DFT results

When Y2SSe2 (space group R-3m) is calculated with HSE06+D3, the calculated smallest direct gap is 3.018 eV. When half-Heusler ZrCoAs ((001) biaxial strain, ε = -2.4%) is calculated with WC, the calculated smallest direct gap is 1.899 eV. When Ag2CuSbS4 (space group I-4) (on the lattice of Ag2CuAsS4) is calculated with HSE06, the calculated smallest direct gap is 1.113 eV. We ran r²SCAN+D3(BJ)+SOC on Ga2AlTe3 (space group C2/m) (+2.4% uniaxial strain along [010]) and found that its calculated smallest direct gap is 1.390 eV.